{"formula": "Co4Ga3Ge", "sg": "R3", "xc": "MS-PBEl", "density of states within about 0.4 eV of the Fermi energy [states/eV per atom]": 0.686, "spin polarization around the Fermi energy [%]": -31.17, "largest on-site spin moment [Bohr magnetons]": 0.831}
{"formula": "CrPO5", "sg": "P4/n", "case": "sheet, 2 layers", "xc": "r²SCAN+rVV10", "electron affinity [eV]": 5.92}
{"formula": "YRhNiB2C", "sg": "I-4m2", "xc": "MACE-MPA-0 (machine-learned potential)", "average volume per atom [Å³/atom]": 11.7}
{"formula": "RuGeSi", "sg": "P4/nmm, #129", "case": "(1 0 0) face, 10.2 Å film", "xc": "r²SCAN", "density of states within about 0.2 eV of the Fermi energy [states/eV per atom]": 0.330}
{"formula": "Cs2WO2F4", "sg": "C2/m, #12", "case": "(0 1 0) face, 9.2 Å film", "xc": "HSE06", "computed direct band gap [eV]": 4.082}
{"formula": "Au6In3Sb2", "sg": "P21/c, #14", "case": "(0 0 1) face, 4.9 Å film", "xc": "r²SCAN", "remark": "doubtful: the cells may differ in a second way, such as a distortion that only some of them made, so their differences needn't come from the stated change", "density of states within about 0.2 eV of the Fermi energy [states/eV per atom]": 0.316}
{"formula": "Fe4Co5", "sg": "I4/mmm, #139", "case": "Ru dopant on a Fe site, 1 in 12", "xc": "r²SCAN", "substitution energy [eV]": 0.79}
{"formula": "Ti2Pd3", "sg": "C2/m, #12", "case": "In dopant on a Ti site, 1 in 12", "xc": "optB88-vdW", "remark": "doubtful: it includes the strain energy of another functional's geometry", "substitution energy [eV]": 0.26}
{"formula": "LaSi2TaO8", "sg": "I-4", "case": "neutral Si interstitial, 24-atom cell", "xc": "HSE06", "remark": "doubtful", "computed width of the largest electronic gap close to E_F [eV]": 2.051}
{"formula": "MoSSe", "case": "P dopant on a S site in a sheet, 1 in 12", "xc": "LDA", "net magnetic moment of the simulation cell (spin only) [Bohr magnetons]": 0.937, "largest on-site spin moment [Bohr magnetons]": 0.138}
{"formula": "Sc3CuZn3Si2", "sg": "P-62m, #189", "xc": "HSE06", "density of states within about 0.2 eV of the Fermi energy [states/eV per atom]": 0.200}
{"formula": "Na2AcSbTe4", "sg": "P2/m", "case": "neutral Te-on-Sb antisite, 32-atom cell, from the pure elements", "xc": "BLYP", "remark": "doubtful: it includes the strain energy of another functional's geometry", "ΔE_f [eV]": 1.29}
{"formula": "Mg2Au9", "sg": "C2/m, #12", "xc": "PBEsol", "bulk modulus B_0 [GPa]": 146}
{"formula": "Cd3Zn4Se7", "sg": "R3, #146", "case": "neutral vacancy on the Se sublattice (next to 1 Cd and 3 Zn), 28-atom cell, from the pure elements", "xc": "HSE06", "ΔE_f [eV]": 3.42}
{"formula": "Ac2Cu2O5", "sg": "C2/m", "case": "(001) surface, 9.8 Å film", "xc": "HSE06", "remark": "doubtful: it includes the strain energy of another functional's geometry", "surface formation energy [J/m²]": 1.35}
{"formula": "Zr3N4 (zirconium(IV) nitride)", "sg": "R-3m, #166", "case": "C dopant on a N site (3-fold site), 1 in 28", "xc": "HSE06", "computed width of the largest electronic gap close to E_F [eV]": 1.779, "computed E_LUMO − E_HOMO [eV]": 0.000, "expt.": "undoped Zr3N4 (cubic (c-Zr3N4), I-43d): band gap 1.6 eV"}
{"formula": "Sr2Au2Al", "sg": "Fdd2, #43", "case": "(1 0 0) face, 10.8 Å film", "xc": "LDA", "WF [eV]": 2.45}
{"formula": "Cu2ZnSnSe4", "sg": "I-42m", "case": "Hf substituting for Cu, 1 in 8", "xc": "LDA", "remark": "doubtful", "net magnetic moment of the simulation cell (spin only) [Bohr magnetons]": 0.002, "largest on-site spin moment [Bohr magnetons]": 0.001}
{"formula": "β-MoB2", "sg": "R-3m", "case": "W substituting for Mo, 1 in 8", "xc": "r²SCAN+rVV10", "density of states within about 0.4 eV of the Fermi energy [states/eV per atom]": 0.280}
{"formula": "Rh6NiPt", "sg": "Cmmm", "xc": "HSE06", "remark": "doubtful", "ΔH_f [eV per atom]": -0.07}
{"formula": "MgIn2Bi", "sg": "P4/mmm, #123", "case": "neutral Bi-on-In antisite, 32-atom cell", "xc": "HSE06", "density of states within about 0.4 eV of the Fermi energy [states/eV per atom]": 0.376}
{"formula": "VCrPt6", "sg": "P4/mmm, #123", "case": "Ag dopant on a Pt site (next to 8 Pt and 4 V), 1 in 24", "xc": "PBEsol", "cell parameter a [Å]": 3.871, "lattice constant c [Å]": 7.738, "average distance from the dopant site to its 12 nearest neighbors [Å]": 2.742, "lattice volume change on a per-atom basis [%]": 0.327}
{"formula": "Ta2GaC MAX phase", "case": "Bi dopant on a Ta site, 1 in 16", "xc": "MS-PBEl", "remark": "doubtful: it includes the strain energy of another functional's geometry", "substitution energy [eV]": 5.19}
{"formula": "Hf2ZrTiO8", "sg": "P-42m", "case": "neutral Zr interstitial, 24-atom cell, from the pure elements", "xc": "HSE06", "remark": "doubtful: it includes the strain energy of another functional's geometry", "ΔE_f [eV]": 1.30}
{"formula": "Co2NiTe6", "sg": "P-31m", "case": "sheet, 1 layer", "xc": "r²SCAN+rVV10", "ΔH_f [eV per atom]": -0.06}
{"formula": "In3Te2SeS", "sg": "P-1, #2", "xc": "r²SCAN", "average volume per atom [Å³/atom]": 27.7}
{"formula": "Ba3SrCu2Si4O14", "sg": "Cm, #8", "xc": "MACE-MPA-0 (machine-learned potential)", "average volume per atom [Å³/atom]": 15.5}
{"formula": "TiMo3S2Se6", "sg": "P3m1, #156", "case": "neutral vacancy on the S sublattice (site 1 of 2), 48-atom cell", "xc": "GFN1-xTB (tight binding)", "remark": "doubtful: it relaxed to a cell whose proportions differ from the given one's by over 8%", "density of states within about 0.4 eV of the Fermi energy [states/eV per atom]": 0.363}
{"formula": "Cu2CdIn2Se5", "sg": "Cm", "xc": "PBEsol", "bulk modulus B_0 [GPa]": 60}
{"formula": "HfTiSSe3", "sg": "C2/m, #12", "case": "atomically thin sheet, 2 layers", "xc": "rVV10", "cleavage energy [J/m²]": 0.42}
{"formula": "BaZnIn4", "sg": "P21/m", "case": "Eu substituting for Ba, 1 in 4", "xc": "r²SCAN", "density of states within about 0.4 eV of the Fermi energy [states/eV per atom]": 0.469, "spin polarization around the Fermi energy [%]": 18.91, "net magnetic moment of the simulation cell (spin only) [Bohr magnetons]": 7, "largest on-site spin moment [Bohr magnetons]": 6.952}
{"formula": "LiO2Cl", "sg": "P42/ncm, #138", "case": "atomically thin sheet, 1 layer", "xc": "HSE06+D3", "E_vac − E_VBM [eV]": 6.18}